formula & case & method & remark & lower bound on log₁₀(r_Cu(111)/r_Si$_{3}$N$_{4}$) for hydroxylated Si$_{3}$N$_{4}$ at 150 °C & lower bound on log₁₀(r_Cu(111)/r_Si$_{3}$N$_{4}$) for hydroxylated Si$_{3}$N$_{4}$ at 250 °C & lower bound on log₁₀(r_Cu(111)/r_Si$_{3}$N$_{4}$) for hydroxylated Si$_{3}$N$_{4}$ at 350 °C & upper-bound log₁₀ uptake-rate ratio, Cu(111)/hydroxylated Si$_{3}$N$_{4}$, at 150 °C & upper-bound log₁₀ uptake-rate ratio, Cu(111)/hydroxylated Si$_{3}$N$_{4}$, at 250 °C & upper-bound log₁₀ uptake-rate ratio, Cu(111)/hydroxylated Si$_{3}$N$_{4}$, at 350 °C \\
\hline
bare Cu(111) versus β-Si3N4(0001) with 6.0 OH and 6.0 NH per nm² & initial uptake of (cyclopentadienyl)trimethoxohafnium with no inhibitor, precursor at 10 Pa & transition-state theory on rev-vdW-DF2//r2SCAN+rVV10 (no better than guessing on published processes) & this method missed its lab check on sticking probabilities; first steps on ideal surfaces, not a film's selectivity; the limits are for a further step that takes 1 s or no time; the slab has a lower form; this approach missed its lab check on selectivity & -7.4 & -8.1 & -8.3 & -6.2 & -5.0 & -4.1 \\